{"formula": "Ti3ZnN(130) slab", "sg": "Cmcm", "xc": "r²SCAN", "vacuum work function [eV]": 4.0}
{"formula": "Ti8Si(310) slab", "sg": "C2/m", "xc": "PBEsol", "vacuum work function [eV]": 4.1}
{"formula": "Hf3Si2(310) slab", "sg": "P4/mbm", "xc": "PBEsol", "vacuum work function [eV]": 4.0}
{"formula": "Y3InC", "sg": "Pm-3m", "case": "(110) surface", "xc": "r²SCAN", "vacuum work function [eV]": 2.3}